Computed values

## D023-ZrGa₃
vdW-DF-cx results
net magnetization: 0.0 μ_B/atom

## ZnAlAsS (P3m1)
r2SCANh results
net magnetization: 0.0 μ_B/atom

## MgZr₂O₅ (Cmcm)
hybrid DFT (HSE06) results
net magnetization: 0.0 μ_B/atom

## Li₅Cu₂Ni₃O₁₀ (P-1)
DFT (r2SCAN) results
net magnetization: 0.0 μ_B/atom

## KSbB₂O₆ (Cc)
DFT (r2SCAN) results
net magnetization: 0.0 μ_B/atom

## AgCoF6 (P-1)
DFT (r2SCAN) results
net magnetization: 0.2 μ_B/atom

## HgPt₂Te₃ (P-3m1)
r2SCAN+rVV10 results
net magnetization: 0.0 μ_B/atom

## TmCoSi₂ (Cmcm)
DFT (r2SCAN) results
remark: 4f moments left out
net magnetization: 0.0 μ_B/atom